{"formula": "(dimethylamino)silane on clean Re(0001)", "case": "coverage 0.95 × 10¹⁴ cm⁻², molecular state", "xc": "vdW-DF2", "remark": "the same calculation in r2SCAN+rVV10 missed its lab check", "adsorption energy (negative if bound) [eV]": -1.73}
{"formula": "Si(110) covered with hydrogen except at the reacting site", "case": "band of the umbrella of SiH3 bonded to Si (one mode per cell) at the reacting site after the step Si2H6(g) → Si2H5* + H* (at two bonded surface atoms (bare Si and bare Ge)), simulation cell of 1.3 nm²", "xc": "GGA-PBEsol", "remark": "the product may have lower forms", "harmonic wavenumber [cm-1]": 811}
{"formula": "4H-SiC(0001) with one OH on every top-layer Si atom", "case": "ordered monolayer of the aminosilane C15H35NSi (O-H* + R-SiMe2(NMe2) → O-SiMe2R* + HNMe2, R = undecyl), surface density 2.44 molecules per nm², 1 in each cell", "xc": "rev-vdW-DF2", "remark": "this kind of calculation missed its lab check; on the hexagonally stacked one of this polytype's two terraces; such tilts were far too large", "tilt of the tails from the surface normal [degrees]": 61}
{"formula": "the gas-phase protolysis Si(OCH3)4 + HBr → SiBr(OCH3)3 + CH3OH", "xc": "r2SCAN-D4//ωB97X-D3(BJ)", "remark": "the same calculation in ωB97M-V missed its lab check on activation energies", "activation enthalpy at 298 K (from separated reactants, singlet path) [kJ/mol]": 63.7}
{"formula": "zincblende GaAs", "sg": "F-43m, #216", "case": "Ga_As-Be_Ga, charge -1, atom: As with 1 Be at 2.21 Å and 3 Ga at 2.46 to 2.47 Å, 2.2 Å from the defect", "xc": "r2SCAN meta-GGA", "Bader charge of As (ground state) [e]": -1.03, "change in the Bader charge of As (from the perfect crystal) [e]": -0.36}
{"formula": "cristobalite-like GeSe2", "sg": "I-42d", "case": "interstitial Ta", "xc": "r2SCAN+rVV10 with HSE06 band edges", "remark": "a lower state may be missing; spin-orbit coupling matters here, and is left out; less sure for a partly filled d or f shell; a charge may not be stable; an unsure finite-size correction", "transition level above valence band (+3/+2) [eV]": 0.16, "transition level below conduction band (+3/+2) [eV]": 2.22}
{"formula": "Zr diffusion in bulk hcp Ru", "xc": "RPBE", "remark": "the same calculation in r2SCAN missed its lab check", "migration barrier of the pair of substitutional Zr and a vacancy on Ru sites [eV]": 2.16}
{"formula": "In–N bond cleavage in In(OH)F(H2O)-NHIn(OH)2(H2O) (a cluster model of InN) by F⁻ in aqueous solution", "case": "microsolvated by 3 extra waters, 1 mol/L etchant, metal binds the entering ligand first", "xc": "ωB97M-V/C-PCM//B3LYP-D4", "remark": "this method missed its lab check; the metal has fewer neighbors than in many solids, so may react far more easily than its film; the metal may hold too few waters; ωB97M-V's barriers on metals are below measured ones; forms with a further bridge, which can be much lower, were left out", "Gibbs energy barrier at 25 °C (largest rise from the reactants or any minimum reached first) [kJ/mol]": 77.1, "log10 of the Eyring rate per bond in s⁻¹ (25 °C, 1 mol/L of etchant)": -0.7}
{"formula": "elementary step Mo(CO)5* → Mo(CO)4* + CO* over Mo/Si-terminated MoSi2(110) (tetragonal phase)", "xc": "RPBE//rev-vdW-DF2", "remark": "a pose with a barely broken bond is lower; the barrier may be far too high, as the path may not begin at the reactant's lowest pose; no saddle, as the path falls straight to the products", "energy of the proposed path's top above the adsorbed reactant [eV]": 0.07}
{"formula": "the reaction AlHI2* → AlI2* + H* on Al-terminated Ni2Al3(10-11)", "xc": "rev-vdW-DF2", "remark": "this method puts whole depositions too far uphill", "reaction energy (each species adsorbed separately) [eV]": 0.21}
{"formula": "Mo diffusion along the coincidence interface of Ru(0001) with Ta-terminated WC-type TaN(0001)", "case": "16:13 lattice match, 13.9° rotation, strains of 2.2% and 2.2% in TaN", "xc": "r2SCAN meta-GGA", "remark": "this method missed its lab check; an idealized interface; metastable, as the host can rebuild around the defect", "segregation energy from its most stable site in bulk Ru (negative if bound) [eV]": -0.12}
{"formula": "Re_2 cluster adsorbed on a freestanding MoS2 monolayer with a top-side S vacancy concentration of 1/16", "case": "best structure from the search, no reaction with the substrate", "xc": "GGA-PBEsol", "remark": "the same calculation in r2SCAN+rVV10 missed its lab check; rests on an intact structure that is metastable against reacting with the surface; the flat form isn't level", "energy per atom relative to the bulk metal [eV]": 3.32, "binding energy per atom against free atoms (positive if bound) [eV]": 5.46}